BaThI6 (C2)
functional: r2SCAN meta-GGA
V/N: 54.1 A^3/atom

Co17 Y2 (R3̄m), transition: Curie
functional: PBE force theorem, Monte Carlo
magnetic ordering temperature T_C (force theorem): 1224 K
experiment: Curie temperature 1167 K (Th2Zn17 type)

F2 I2 Ti1 (R3)
functional: HSE06 hybrid DFT
calculated direct gap E_g^dir: 2.04 eV

Eu1 Ir1 Ni1 (Imma)
functional: DFT (PBEsol)
f → unoccupied band transition energy within Hubbard-I: 6.0 eV

Li5 N7 Zr4 (R3m)
functional: r2SCAN meta-GGA
calculated band gap: 0.00 eV

ordered RbIn₀.₅Ga₀.₅F₃ (Fm3̄m)
functional: r2SCAN meta-GGA
net magnetic moment μ: 0.00 μB/atom

La3 Ni1 Sb5 (P6₃/mcm)
functional: r2SCAN meta-GGA
formation enthalpy: -0.92 eV atom⁻¹

Gd1 Ge1 H1 Pt1 (P6̄m2)
functional: r2SCAN meta-GGA
modulus of rigidity (G): 65 GPa
Young's modulus: 167 GPa